First-principles data

beta-Ga2O3, substitutional W impurity at the Ga site, charge +2, spin 1/2, on the Ga site with 6 O at a mean 2.00 Å, about Cs symmetry, nucleus: Ga with 6 O at 1.90 to 2.12 Å, 3.14 Å from the atom with the most spin, mean of 2 alike by r2SCAN on HSE06 geometries (remark: the isotropic part lacks core polarization; in a test radical the isotropic part was over 25% off the all-electron value) -> A_iso(⁶⁹Ga) 245 MHz, anisotropic part (A∥ − a_iso)/2 of the ⁶⁹Ga hyperfine interaction 3.91 MHz
alpha-GaN, substitutional Cu impurity at the Ga site, charge 0, spin 1, about Cs symmetry, nucleus: Ga with 4 N at 1.94 to 1.96 Å, 3.18 Å from the atom with the most spin by DD-PBE0 on HSE06 geometries (remark: the isotropic part lacks core polarization) -> A_iso(⁶⁹Ga) -18.2 MHz, anisotropic part (A∥ − a_iso)/2 of the ⁶⁹Ga hyperfine interaction 1.59 MHz
InGaZnO4 [P2/m, no. 10], vacant Ga site complexed with a H interstitial, Ga and Zn ordered in rows, charge -1, spin 1/2, about C1 symmetry, nucleus: Ga with 5 O at 1.89 to 2.15 Å, 3.86 Å from the atom with the most spin by PBEsol on HSE06 geometries (remark: this charge is never the stable one; the isotropic part lacks core polarization) -> A_iso(⁶⁹Ga) -8.93 MHz, anisotropic part (A∥ − a_iso)/2 of the ⁶⁹Ga hyperfine interaction 1.36 MHz
zinc-blende GaAs, antisite As on the Ga sublattice, charge +1, spin 1/2, about Td symmetry, nucleus: Ga with 4 As at 2.45 to 2.46 Å, 4.63 Å from the atom with the most spin, mean of 12 alike by r2SCAN on HSE06 geometries (remark: the isotropic part lacks core polarization; in a test radical the isotropic part was over 25% off the all-electron value) -> A_iso(⁶⁹Ga) -0.99 MHz, anisotropic part (A∥ − a_iso)/2 of the ⁶⁹Ga hyperfine interaction -0.13 MHz